{"formula": "PbSn3O4", "sg": "Pmm2", "case": "sheet, 1 layer", "xc": "PBE+D3(BJ)", "computed bandgap energy [eV]": 2.59}
{"formula": "HfSn2GeO8", "sg": "P-1", "xc": "WC", "computed bandgap energy [eV]": 1.87}